Simulation summary

DFT-HSE06 predicts that Au6AgSn8(10-11) surface in R-3 (slab thickness = 13.1 Å) has a calculated electronic band gap of 0.00 eV.
r2SCAN0 predicts that Al_Tl in Na2TlFeO4 in P2/m (substitution level 1/4) has a calculated maximum bandgap in the neighbourhood of the Fermi energy of 4.160 eV, a calculated HOMO-LUMO energy gap ΔE_HL of 4.160 eV, a total spin moment m_s of the cell of 0.000 μ_B and a maximum local spin moment of 4.249 μ_B.